Calculated properties

DFT-PBEsol predicts that the neutral Mg vacancy (next to 4 Ga and 4 K) in K2Mg3Ga3 (R3m, No. 160) (supercell of 32 atoms) has a density of states within about 0.4 eV of the Fermi level of 0.333 states/eV per atom.
DFT (r2SCAN) predicts that Fe6SnBi (P-6m2, No. 187) has a density of states within about 0.4 eV of the Fermi level of 0.479 states/eV per atom, a spin polarisation near the Fermi level of -28.54 % and a largest spin moment on one atom of 2.686 μB.